Calculated properties

Task: estimate the DFT (PBE) result for NiAs-type MoN [P63/mmc] (-2% uniaxial strain along [1-100]).
Answer: mean ε<sub>trans</sub> 0.488 %

Q: What does DFT (PBEsol) give for W<sub>2</sub>MoCrN<sub>4</sub> [P-3m1] (ε_[11-20] = +0.75%, uniaxial) (remark: doubtful)?
A: The mean ε<sub>trans</sub> is -0.168 %.

Q: What does DFT (PBEsol) give for wurtzite CdS [P6<sub>3</sub>mc] (ε_[11-20] = +2%, uniaxial)?
A: The mean ε<sub>trans</sub> is -0.746 %.

Q: What does DFT (PBE) give for CoNi<sub>2</sub>Cu [R3m] (ε_[11-20] = +2.4%, uniaxial)?
A: The mean ε<sub>trans</sub> is -0.705 %.

Q: What does DFT (PBEsol) give for ZnSiO<sub>3</sub> [R32] (ε_[11-20] = +1.5%, uniaxial)?
A: The mean ε<sub>trans</sub> is -0.506 %.

Q: What does DFT (r2SCAN) give for Ba2ZrTiO6 [P4/mmm] (-1% uniaxial strain along [001])?
A: The mean ε<sub>trans</sub> is 0.235 %.

Q: What does DFT (PBE) give for ordered Sn<sub>0.25</sub>Si<sub>0.25</sub>Ge<sub>0.5</sub> [P3m1] (ε_[1-100] = -3%, uniaxial)?
A: The mean ε<sub>trans</sub> is 0.724 %.

Task: estimate the DFT (PBEsol) result for CoAgCu<sub>2</sub> [Pmm2] (ε_[001] = +0.8%, uniaxial) (remark: doubtful).
Answer: mean ε<sub>trans</sub> -0.249 %

Q: What does DFT (PBE) give for GdAlO<sub>3</sub> [R-3c] (ε_[1-100] = +2%, uniaxial) (remark: doubtful: the cells may differ in a second way, such as a distortion that only some of them made, so their differences needn't come from the stated change)?
A: The mean ε<sub>trans</sub> is -0.387 %.

Q: What does PBE+D3(BJ) give for ordered Bi<sub>2</sub>S<sub>1.5</sub>Te<sub>1.5</sub> [R3m] (ε_[1-100] = -2%, uniaxial)?
A: The mean ε<sub>trans</sub> is 0.675 %.

Q: What does DFT-LDA give for ordered ZnS<sub>0.6</sub>Se<sub>0.4</sub> [R3m] (ε_[1-100] = -2.4%, uniaxial)?
A: The mean ε<sub>trans</sub> is 0.737 %.

Task: estimate the DFT (PBEsol) result for HfSi<sub>4</sub>C<sub>3</sub>Ge<sub>2</sub> [I-4m2] (ε_[001] = -1%, uniaxial).
Answer: mean ε<sub>trans</sub> 0.371 %

Q: What does DFT (PBEsol) give for ordered Sn<sub>0.125</sub>Ge<sub>0.75</sub>Si<sub>0.125</sub> [P3m1] (ε_[0001] = -1.5%, uniaxial)?
A: The mean ε<sub>trans</sub> is 0.274 %.

Task: estimate the DFT (PBE) result for Ti<sub>4</sub>MoC<sub>5</sub> [R-3m] (ε_[0001] = +1.5%, uniaxial).
Answer: mean ε<sub>trans</sub> -0.325 %

Task: estimate the DFT (r2SCAN) result for Ca2SrP2O8 [R-3m] (+1.2% uniaxial strain along [0001]).
Answer: mean ε<sub>trans</sub> -0.309 %

Task: estimate the r2SCAN+D3(BJ) result for HfPtS<sub>2</sub>Se<sub>2</sub> [P3m1] (ε_[1-100] = +1%, uniaxial).
Answer: mean ε<sub>trans</sub> -0.267 %

Task: estimate the DFT (r2SCAN) result for ScTe [P6<sub>3</sub>/mmc] (ε_[0001] = +2%, uniaxial).
Answer: mean ε<sub>trans</sub> -0.779 %

Q: What does DFT (PBEsol) give for TaWMo<sub>2</sub>N<sub>4</sub> [P3m1] (ε_[0001] = +1%, uniaxial)?
A: The mean ε<sub>trans</sub> is -0.238 %.

Task: estimate the PBE+D3(BJ) result for ordered Ta<sub>0.5</sub>Nb<sub>0.5</sub>S<sub>2</sub> [P-3m1] (ε_[1-100] = +2.4%, uniaxial).
Answer: mean ε<sub>trans</sub> -0.414 %

Task: estimate the DFT (PBE) result for YbReMnSb<sub>2</sub> [P3m1] (ε_[0001] = -1.5%, uniaxial).
Answer: mean ε<sub>trans</sub> 0.711 %

Q: What does DFT (PBEsol) give for ordered Na<sub>0.75</sub>Li<sub>0.25</sub>S [P-6m2] (ε_[0001] = -1%, uniaxial)?
A: The mean ε<sub>trans</sub> is 0.156 %.

Task: estimate the DFT (PBEsol) result for Li<sub>2</sub>NbBiO<sub>6</sub> [R-3] (ε_[0001] = -0.75%, uniaxial).
Answer: mean ε<sub>trans</sub> 0.248 %

Q: What does DFT (PBEsol) give for ordered Mg<sub>0.5</sub>Zn<sub>0.5</sub>Se [R3m] (ε_[0001] = +1.5%, uniaxial)?
A: The mean ε<sub>trans</sub> is -0.409 %.

Task: estimate the DFT (r2SCAN) result for Mg14AgSb [P-6m2] (+2% uniaxial strain along [0001]).
Answer: mean ε<sub>trans</sub> -0.328 %

Q: What does DFT (PBEsol) give for rhombohedral BiFeO<sub>3</sub> [R3c] (ε_[1-100] = -1%, uniaxial)?
A: The mean ε<sub>trans</sub> is 0.418 %.

Q: What does DFT (PBEsol) give for Hf<sub>2</sub>Zr<sub>4</sub>CB<sub>5</sub> [P3m1] (ε_[0001] = -3%, uniaxial)?
A: The mean ε<sub>trans</sub> is 1.040 %.

Q: What does DFT (PBE) give for alpha-Si3N4 [P31c] (+2.4% uniaxial strain along [0001])?
A: The mean ε<sub>trans</sub> is -0.528 %.

Q: What does DFT (PBEsol) give for CdSnP<sub>2</sub> [R3m] (ε_[0001] = -0.75%, uniaxial)?
A: The mean ε<sub>trans</sub> is 0.175 %.

Task: estimate the DFT (PBEsol) result for LaLuCO [R3m] (ε_[0001] = +1.5%, uniaxial).
Answer: mean ε<sub>trans</sub> -0.363 %

Q: What does DFT (r2SCAN) give for Sc<sub>2</sub>InN<sub>3</sub> [I4/mmm] (ε_[110] = -0.75%, uniaxial)?
A: The mean ε<sub>trans</sub> is 0.202 %.

Task: estimate the DFT (PBE) result for LiMg<sub>2</sub> [P6<sub>3</sub>/mmc] (ε_[0001] = -1%, uniaxial).
Answer: mean ε<sub>trans</sub> 0.122 %

Q: What does DFT (PBEsol) give for Cd6S3SeTe2 [P3m1] (-1.5% uniaxial strain along [11-20])?
A: The mean ε<sub>trans</sub> is 0.541 %.